Ta (Im-3m) by LAK => computed bandgap energy 0.00 eV [measured: band gap = 0 eV (a metal, no gap)]